With LDA, we obtain for perovskite SrHfO3 with 1 Hf replaced by Ce in a supercell of 8 formula units (monodomain P-1 crystal, stress-free lattice, a ≤ b ≤ c in the pseudocubic frame, fixed-strain values at 0 K) (remark: the same calculation in r2SCAN+rVV10 missed its lab check) a smallest principal component of the static permittivity tensor of 26.3, a median eigenvalue of the static permittivity tensor εs of 27.2 and a largest principal zero-frequency dielectric constant of 33.9.
With PBEsol, we obtain for Sr5Ti4O13:La,Na (RP structure, 2 La_Sr and 2 Na_Sr per 2 f.u.) (lowest arrangement found, stress-free, space group Cc, the ideal Ruddlesden-Popper cell's axes a ≤ b, single domain at 0 K and fixed strain) (remark: the same calculation in r2SCAN+rVV10 missed its lab check; the cell is polar, so this may be a frozen ferroelectric's response; its symmetry isn't settled) a smallest principal component of the static permittivity tensor of 26.1, a median eigenvalue of the static permittivity tensor εs of 143 and a largest principal zero-frequency dielectric constant of 178.